r²SCAN gives a Br dopant on an O site in monoclinic HfO₂ (O sublattice position coordinated by 3 Hf atoms, mean separation 2.08 Å, total spin magnetization 0 μB (charge state +3), 1 μB (charge state +2)) (remark: it has rearranged away from the named sites; one charge is never the lowest (negative U); from an extrapolated curve; such barriers missed their lab check, and real ones can be far lower) a classical e⁻ capture barrier (CCD curve crossing, q_initial = +3) of 0.26 eV and an electron capture barrier from Marcus theory (initial charge state +3) of 0.64 eV.

DD-r2SCAN predicts that Co on Si's site in zinc-blende SiGe [F-43m] (an ordered alloy, net spin 2 μB at charge -1 and 3 μB at charge -2) (remark: such barriers missed their lab check, and real ones can be far lower) has a classical e⁻ capture barrier (CCD curve crossing, q_initial = -1) of 0.41 eV, an electron capture barrier from Marcus theory (initial charge state -1) of 0.43 eV and a hole capture barrier from Marcus theory (initial charge state -2) of 0.94 eV.

HISS gives a Ge dopant on a Ga site adjacent to H at an interstitial site in GaN (spin-polarized, total moment 1 μB at charge state +1 and 0 μB at charge state 0, not the lowest-energy structure but a metastable one at charge state 0) (remark: one charge is never the lowest (negative U); the pair isn't bound at some charges; such barriers missed their lab check, and real ones can be far lower) a classical e⁻ capture barrier (CCD curve crossing, q_initial = +1) of 0.01 eV, an electron capture barrier from Marcus theory (initial charge state +1) of 0.01 eV, a classical activation energy for hole capture at charge 0, from the CC diagram of 1.38 eV and a hole capture barrier from Marcus theory (initial charge state 0) of 1.06 eV.

r²SCAN predicts that Ru on Ge's site in diamond-cubic Ge [Fd-3m] (net spin 0 μB at charge 0 and 1 μB at charge -1) (remark: one charge would lose its carrier to a band; depends on the cell's size; such barriers missed their lab check, and real ones can be far lower) has a classical e⁻ capture barrier (CCD curve crossing, q_initial = 0) of 0.15 eV and an electron capture barrier from Marcus theory (initial charge state 0) of 0.17 eV.

DD-r2SCAN gives Ti at an interstitial site in beta-Si₃N₄ [#176] (net spin moment: 3 μB for charge +1, 2 μB for charge 0) (remark: one charge is never the lowest (negative U); the carrier changes its orbital on the way; from an extrapolated curve; such barriers missed their lab check, and real ones can be far lower) a classical e⁻ capture barrier (CCD curve crossing, q_initial = +1) of 0.10 eV.

r²SCAN predicts that a substitutional Co impurity in Si (net spin moment: 1 μB for charge 0, 2 μB for charge -1) (remark: may be a broken-symmetry spin state; the carrier changes its orbital on the way; from an extrapolated curve; such barriers missed their lab check, and real ones can be far lower) has a classical e⁻ capture barrier (CCD curve crossing, q_initial = 0) of 0.10 eV.

HSE06 predicts that a lattice vacancy in diamond (C) (net spin moment: 0 μB for charge +2, 1 μB for charge +1) (remark: such barriers missed their lab check, and real ones can be far lower) has a classical activation energy for hole capture at charge +1, from the CC diagram of 0.04 eV and a hole capture barrier from Marcus theory (initial charge state +1) of 0.04 eV.

r²SCAN gives a Tc dopant on a Ga site in β-Ga₂O₃ [#12] (Ga sublattice position coordinated by 6 O atoms, mean separation 2.00 Å, total spin magnetization 2 μB (charge state +2), 3 μB (charge state +1)) (remark: such barriers missed their lab check, and real ones can be far lower) a classical e⁻ capture barrier (CCD curve crossing, q_initial = +2) of 0.89 eV.

r²SCAN predicts that Ir at an interstitial site in alpha-quartz SiO₂ (spin-polarized, total moment 0 μB at charge state +3 and 1 μB at charge state +2, not the lowest-energy structure but a metastable one at charge state +2) (remark: a lower electronic state was found; an unsure charge correction; one charge would lose its carrier to a band; such barriers missed their lab check, and real ones can be far lower) has a classical activation energy for hole capture at charge +2, from the CC diagram of 0.69 eV and a hole capture barrier from Marcus theory (initial charge state +2) of 0.65 eV.

r²SCAN predicts that a native C interstitial in 4H-SiC [#186] (net spin moment: 1 μB for charge -1, 0 μB for charge -2) (remark: such barriers missed their lab check, and real ones can be far lower) has a classical e⁻ capture barrier (CCD curve crossing, q_initial = -1) of 0.01 eV, an electron capture barrier from Marcus theory (initial charge state -1) of 0.01 eV and a hole capture barrier from Marcus theory (initial charge state -2) of 2.29 eV.

HSE06 gives Y on Al's site next to a vacancy of Al in wurtzite AlN [P63mc] (net spin 1 μB at charge -2 and 0 μB at charge -3, in a metastable form at charge -3) (remark: the carrier changes its orbital on the way; from an extrapolated curve; such barriers missed their lab check, and real ones can be far lower) a classical activation energy for hole capture at charge -3, from the CC diagram of 1.05 eV.

DD-r2SCAN predicts that interstitial Au in α-Al2O3 [R-3c] (net spin 0 μB at charge +1 and 1 μB at charge 0, in a metastable form at charge 0) (remark: one charge is never the lowest (negative U); it has rearranged away from the named sites; from an extrapolated curve; such barriers missed their lab check, and real ones can be far lower) has a classical e⁻ capture barrier (CCD curve crossing, q_initial = +1) of 0.01 eV and an electron capture barrier from Marcus theory (initial charge state +1) of 0.00 eV.

HISS gives a Ca dopant on a Zr site in monoclinic ZrO₂ (net spin moment: 0 μB for charge 0, 1 μB for charge -1) (remark: one charge is never the lowest (negative U); the carrier changes its orbital on the way; one vibration describes it poorly; the host also self-traps holes; such barriers missed their lab check, and real ones can be far lower) a classical activation energy for hole capture at charge -1, from the CC diagram of 0.83 eV.

HSE06 predicts that Pd on Zn's site in wurtzite ZnO [P63mc] (net spin 2 μB at charge +2 and 3 μB at charge +1) (remark: a lower electronic state was found; one vibration describes it poorly; such barriers missed their lab check, and real ones can be far lower) has a classical e⁻ capture barrier (CCD curve crossing, q_initial = +2) of 0.24 eV and a classical activation energy for hole capture at charge +1, from the CC diagram of 0.65 eV.

HISS predicts that a Pt dopant on a Ga site in ZnGaInO₄ [#10] (cation-ordered cell, M = 1 μB at charge 0, M = 0 μB at charge -1) (remark: from an extrapolated curve; such barriers missed their lab check, and real ones can be far lower) has a classical activation energy for hole capture at charge -1, from the CC diagram of 0.47 eV.

HSE06 gives S on O's site in bixbyite In2O3 [Ia-3] (net spin 0 μB at charge +4 and 1 μB at charge +3, in a metastable form at charge +4) (remark: the same atoms are lower as another defect; one charge is never the lowest (negative U); one vibration describes it poorly; from an extrapolated curve; such barriers missed their lab check, and real ones can be far lower) a classical e⁻ capture barrier (CCD curve crossing, q_initial = +4) of 0.16 eV and an electron capture barrier from Marcus theory (initial charge state +4) of 0.02 eV.